Calculated properties

With DFT-HSE06, we obtain for PbSi29N40 [Pm, monoclinic] a theoretical band gap with spin-orbit coupling of 4.21 eV.

With DFT-HSE06, we obtain for La8BiSc7O24 [P-1, triclinic] a theoretical band gap with spin-orbit coupling of 3.70 eV, a density of 6.14 g/cm³ and an energy above competing phases of 40 meV/atom.

With HSE06+D3, we obtain for Pb24O23S [Amm2, orthorhombic] a theoretical band gap with spin-orbit coupling of 1.83 eV, a density of 9.50 g/cm³ and an energy above competing phases of 26 meV/atom.

With DFT-HSE06, we obtain for LaGd3Ta12O36 [Cm] a theoretical band gap with spin-orbit coupling of 4.79 eV.

With r2SCANh, we obtain for Ba16TaP7O24N8 [Cm, monoclinic] a theoretical band gap with spin-orbit coupling of 4.67 eV, a density of 5.60 g/cm³ and an energy above competing phases of 22 meV/atom.

Calculations on PbZn15Be16Se32 [I-4, tetragonal] with B3LYP yield a theoretical band gap with spin-orbit coupling of 2.64 eV, a density of 4.77 g/cm³ and an energy above competing phases of 42 meV/atom.

Calculations on Ag16SnSi7S24 [P1] with r2SCANh yield a theoretical band gap with spin-orbit coupling of 2.27 eV, a density of 4.44 g/cm³ and an energy above competing phases of 10 meV/atom.

Calculations on ordered Ba0.25Sr0.75Ga2Se4O12 [P1, triclinic] with DFT-HSE06 yield a theoretical band gap with spin-orbit coupling of 5.77 eV, a density of 4.63 g/cm³ and an energy above competing phases of 2 meV/atom.

Calculations on Zn8TeSe7 [F-43m] with DFT-HSE06 yield a theoretical band gap with spin-orbit coupling of 1.87 eV, a density of 5.23 g/cm³ and an energy above competing phases of 13 meV/atom.

Calculations on Sr24Nb15O60(PO4) [R3m, rhombohedral] with DFT-HSE06 yield a theoretical band gap with spin-orbit coupling of 5.83 eV.

Calculations on Ag4Ta7SbF48 [P1, triclinic] with DFT-HSE06 yield a theoretical band gap with spin-orbit coupling of 3.10 eV.

Calculations on Ca7ZnTi8Te8O48 [P312, trigonal] with r2SCANh yield a theoretical band gap with spin-orbit coupling of 4.00 eV, a density of 4.64 g/cm³ and an energy above competing phases of 13 meV/atom.

Calculations on Cd16Zn7BeSe16S8 [Pm, monoclinic] with HSEsol yield a theoretical band gap with spin-orbit coupling of 1.91 eV, a density of 5.36 g/cm³ and an energy above competing phases of 30 meV/atom.

Calculations on NaBa16Ag7Sc8O32 [I4/mmm, tetragonal] with DFT-HSE06 yield a theoretical band gap with spin-orbit coupling of 3.07 eV.

With HSEsol, we obtain for Ba15Zr4Ti12SnO48 [Cm, monoclinic] a theoretical band gap with spin-orbit coupling of 3.12 eV, a density of 6.22 g/cm³ and an energy above competing phases of 18 meV/atom.

With DFT-HSE06, we obtain for Gd24Ga7BO48 [Cm] a theoretical band gap with spin-orbit coupling of 5.28 eV.

Calculations on Sc17Ir6AsO36 [P1] with r2SCANh yield a theoretical band gap with spin-orbit coupling of 3.11 eV, a density of 6.08 g/cm³ and an energy above competing phases of 85 meV/atom.

With r2SCANh, we obtain for ScAl31C16Se8S8 [P1, triclinic] a theoretical band gap with spin-orbit coupling of 2.35 eV, a density of 3.20 g/cm³ and an energy above competing phases of 38 meV/atom.

With r2SCANh, we obtain for PbZn15Si8O32 [P1, triclinic] a theoretical band gap with spin-orbit coupling of 3.44 eV, a density of 4.51 g/cm³ and an energy above competing phases of 40 meV/atom.

Calculations on Zn7BeIn8Al8O32 [Fmm2, orthorhombic] with r2SCANh yield a theoretical band gap with spin-orbit coupling of 3.26 eV, a density of 5.57 g/cm³ and an energy above competing phases of 110 meV/atom.

Calculations on Ta4Nb8O28BrF3 [Cmmm] with DFT-HSE06 yield a theoretical band gap with spin-orbit coupling of 3.18 eV, a density of 6.32 g/cm³ and an energy above competing phases of 88 meV/atom.

With HSEsol, we obtain for ordered HgBeTe1.9375S0.0625 [C2, monoclinic] a theoretical band gap with spin-orbit coupling of 1.46 eV, a density of 7.10 g/cm³ and an energy above competing phases of 33 meV/atom.

Calculations on Sr8Ta15SbO48 [P1, triclinic] with r2SCANh yield a theoretical band gap with spin-orbit coupling of 4.70 eV, a density of 7.58 g/cm³ and an energy above competing phases of 2 meV/atom.

With HSEsol, we obtain for Tl24CaHg7Br40 [I-4m2, tetragonal] a theoretical band gap with spin-orbit coupling of 2.47 eV, a density of 6.92 g/cm³ and an energy above competing phases of 29 meV/atom.

With HSEsol, we obtain for Al15C8SbS8 [C2, monoclinic] a theoretical band gap with spin-orbit coupling of 0.30 eV, a density of 2.98 g/cm³ and an energy above competing phases of 131 meV/atom.

Calculations on TiSn9O20 [C2/m] with DFT-HSE06 yield a theoretical band gap with spin-orbit coupling of 3.26 eV.

With HSE06+D3, we obtain for ScGa35Se36 [P3m1] a theoretical band gap with spin-orbit coupling of 1.63 eV, a density of 5.17 g/cm³ and an energy above competing phases of 30 meV/atom.

With HSEsol, we obtain for LuAg8Mg16Ga7Te32 [I-42m] a theoretical band gap with spin-orbit coupling of 1.91 eV, a density of 4.90 g/cm³ and an energy above competing phases of 25 meV/atom.

With HSEsol, we obtain for Mg15HgTe8S8 [C2] a theoretical band gap with spin-orbit coupling of 2.77 eV, a density of 3.51 g/cm³ and an energy above competing phases of 74 meV/atom.

Calculations on ordered Mg3In0.125Al1.875N4 [P1, triclinic] with r2SCANh yield a theoretical band gap with spin-orbit coupling of 3.85 eV, a density of 3.29 g/cm³ and an energy above competing phases of 111 meV/atom.

With DFT-HSE06, we obtain for ordered Ba1.5Sr0.5CaWO6 [P1, triclinic] a theoretical band gap with spin-orbit coupling of 4.41 eV.

With DFT-HSE06, we obtain for ordered LiTa0.125Nb0.875O3 [R3, rhombohedral] a theoretical band gap with spin-orbit coupling of 4.99 eV.